Calculated properties

formula	symmetry	case	functional	remark	unstable stacking fault energy γ_usf with relaxation only normal to the slip plane [mJ/m²]	generalized stacking fault energy (GSFE) at the end of the slip path, relaxed only normal to the fault plane [mJ/m²]
iridium	Fm-3m, cubic	slip by 1/6[11-2] on the (111) plane, under 2% tensile biaxial strain in the plane	RPBE on r2SCAN geometries	not checked against measurements	628	309